First-principles data

[AM05] TaPd2 in Immm, Sn incorporated on the Pd sublattice (Sn_Pd), 1-in-18 replacement: density of states N(E) averaged over approximately EF ± 0.4 eV = 0.542 states/eV per atom